First-principles data

Ga2Y4O9 in P2_1/c | r2SCAN+rVV10 | shear elastic modulus: 63 GPa | Young's modulus: 163 GPa
Mg4TeS3 in R3m | r2SCAN+rVV10 | shear elastic modulus: 18 GPa | Young's modulus: 49 GPa
Nb2Ti2BaO6 in P4/mmm | r2SCAN meta-GGA | shear elastic modulus: 107 GPa | Young's modulus: 271 GPa
In2Hg3Se6 in R3 | r2SCAN+rVV10 | shear elastic modulus: 13 GPa | Young's modulus: 34 GPa
InMg2SbN4 in Pc | r2SCAN meta-GGA | shear elastic modulus: 64 GPa | Young's modulus: 164 GPa
Al2Se3O12 in R-3 | r2SCAN meta-GGA | shear elastic modulus: 43 GPa | Young's modulus: 103 GPa
PtPdBaSb2 in I4/mmm | r2SCAN meta-GGA | shear elastic modulus: 34 GPa | Young's modulus: 90 GPa
ZnAg2SiSe4 in Pc | r2SCAN meta-GGA | shear elastic modulus: 17 GPa | Young's modulus: 47 GPa
Heusler MnRh2Ge in Fm-3m | r2SCAN meta-GGA | shear elastic modulus: 65 GPa | Young's modulus: 178 GPa
TiCuTlS3 in P2_1/m | r2SCAN+rVV10 | shear elastic modulus: 20 GPa | Young's modulus: 52 GPa
Ti5HfN4 in C2/m | r2SCAN meta-GGA | shear elastic modulus: 125 GPa | Young's modulus: 313 GPa
CuLi2Sb in F-43m | r2SCAN meta-GGA | shear elastic modulus: 39 GPa | Young's modulus: 96 GPa